As4Ba2Fe3Ir (space group P4/nmm, no. 129) by r²SCAN => cell volume per atom 21.5 Å^3/atom
InLa3O6 (space group Ia-3, no. 206) by HSE => theoretical smallest direct band-gap energy Eg,dir 3.32 eV, theoretical Eg (with SOC) 3.06 eV